First-principles data

BaNbO6V (space group P3, no. 143) / r²SCAN / number of 5p electrons per barium atom in filled states: 5.9 / mean energy of the filled barium 5p states measured from the valence band edge: -9.91 eV / number of 4d electrons per niobium atom in filled states: 2.5 / mean energy of the filled niobium 4d states measured from the valence band edge: -3.16 eV / number of 3d electrons per vanadium atom in filled states: 2.9 / mean energy of the filled vanadium 3d states measured from the valence band edge: -3.28 eV
Ir3Rh3V2 (space group Pmmm, no. 47) / r²SCAN / V-3d N(E_F) per eV per V atom: 0.54 / Rh-4d N(E_F) per eV per Rh atom: 0.36 / Ir-5d N(E_F) per eV per Ir atom: 0.40
Na3Sc3USe8 (space group R-3m) / r²SCAN+rVV10 / volume per atom: 24.6 Å³/atom
CeK3Se6Y2 (space group C2/m, no. 12) / r²SCAN+rVV10 / ΔH_f: -2.04 eV per atom
Ag4MgSb2 (space group R-3m, no. 166) / r²SCAN / interband ε_2 at 0.5 eV: 15 / interband ε_2 at 0.75 eV: 6.8 / interband ε_2 at 1 eV: 9.3 / interband ε_2 at 1.25 eV: 15 / interband ε_2 at 1.5 eV: 22 / interband ε_2 at 2 eV: 28
UFe4Al8 (space group I4/mmm) / r²SCAN / Bader partial charge averaged over U sites: 1.16 e / Bader partial charge averaged over Fe sites: -1.69 e / Bader partial charge averaged over Al sites: 0.70 e
Cu4Ge4YZr2 (space group Immm, no. 71) / r²SCAN / principal EFG component V_zz at the Cu site: -1.19 ×10²¹ V/m² / asymmetry parameter of the electric field gradient at Cu: 0.66 / unsigned quadrupole coupling constant (QCC) of Cu: 6.33 MHz / position of the highest-frequency peak in the copper NQR spectrum: 3.38 MHz
AlPtY2 (space group P2_1/m, no. 11) / r²SCAN / 400–700 nm absorption cross section per volume of a sphere in water in the small-particle limit: 28 μm²/μm³ / 700–1350 nm absorption cross section per volume of a sphere in water in the small-particle limit: 5.8 μm²/μm³
B2CoO6Sn (space group R-3, no. 148) / r²SCAN+U shifted to the HSE06 gap / refractive index perpendicular to the c axis at 589 nm: 1.88 / RI at 589 nm (along c): 1.79
C3OSc8Se4 (space group R-3m, no. 166) / r²SCAN / calculated VBM–CBM gap: 0.00 eV
Br7In3Pa (space group Cm, no. 8) / r²SCAN+rVV10 / number of 4p electrons per bromine atom in filled states: 5.3 / mean energy of the filled bromine 4p states measured from the valence band edge: -3.37 eV
HfIn2Ni2Pd2Zr (space group P-4m2, no. 115) / r²SCAN / real part of the dielectric constant at a wavelength of 633 nm: 1.6 / optical dielectric constant (imaginary part, 633 nm): 15
CaRh2Ta (space group P4/mmm, no. 123) / r²SCAN / ħω_p: 4.13 eV / RMS Fermi velocity: 4.21 ×10⁵ m/s / figure of merit ρ_0λ: 13.3 ×10⁻¹⁶ Ω m² / ħω_p,min: 3.90 eV / maximum plasma frequency: 4.24 eV / ρ × λ (best axis): 12.9 ×10⁻¹⁶ Ω m²
CrNb2Rh (space group P4/mmm, no. 123) / r²SCAN / elastic constant C11: 321 GPa / elastic constant C12: 173 GPa / elastic constant C13: 176 GPa / elastic constant C33: 335 GPa / elastic constant C44: 55.7 GPa / elastic constant C66: 53.6 GPa
RbNa2BiCl6 (space group R3) / r²SCAN shifted to the HSE06 gap with spin–orbit coupling / static refractive index n(0): 1.80 / ion-clamped dielectric constant: 3.25 / refractive index n (λ = 589 nm): 1.87 / Δn(λ → ∞): 0.012 / birefringence at 589 nm: 0.016 / Abbe value: 17
As3Ca2InRh4 (space group P-4m2, no. 115) / r²SCAN / ΔH_f: -0.79 eV per atom